(101)-oriented α-cristobalite SiO₂ with a single-silanol surface concentration of 4.9 × 10¹⁴ cm⁻², N atom (in C6H20HfN3O3Sn; bonded to 2 C and Hf; one of 2 alike) of the adsorbed product of the step Sn-O-H* + Hf(NMe2)4 → Sn-O-Hf(NMe2)3* + HNMe2 (earlier: SnCl4 binds at O-H and loses Cl as HCl, then H2O replaces the grafted group's Cl with OH, releasing HCl (three times)), adsorbed at an areal density of 0.61/nm² | HSE06 ΔSCF on r2SCAN+rVV10 geometries (remark: its lab check passed, but had no case like this; the product may have lower forms) | binding energy E_b of the nitrogen 1s level with respect to the vacuum level of the surface without adsorbates (calibrated to one measured line) 403.33 eV
β-Si3N4(0001) with 6.0 NH2 and 6.0 NH per nm², surface N atom (bonded to 2 H and Si, and to B of the adsorbate; donating an H bond to N; level with the adsorbate-free surface's top heavy atom) beside intact adsorbed BF3, coverage 0.67 per nm² | PBEsol ΔSCF on r2SCAN+rVV10 geometries (remark: its lab check passed, but had no case like this) | binding energy E_b of the nitrogen 1s level with respect to the vacuum level of the surface without adsorbates (calibrated to one measured line) 403.51 eV | N 1s binding energy shift relative to the substrate peak 2.96 eV